Simulation summary

With PBEsol, we obtain for Sr2CdSe2F2 (P-4m2) (remark: doubtful: two programs disagree under PBEsol) a n$_{e}$ − n$_{o}$ of -0.219.
Calculations on Al$_{5}$P$_{2}$AsN$_{2}$ (I$\bar{4}$m2) (pressure: 3 GPa) with r2SCAN+D4 (remark: doubtful) yield a n$_{e}$ − n$_{o}$ of 0.093.